Calculated properties

HSE06 at r²SCAN's lattice gives Al on Hf's site next to N on O's site in HfZrO4 (Pc) (polar orthorhombic phase, Hf and Zr in alternate (001) planes, charge +1, at a 3-fold site of O, C1 symmetry) a N–O bond length at the defect of 1.397 angstrom and an average distance between the defect Al atom and 2 neighboring O atoms of 1.831 angstrom.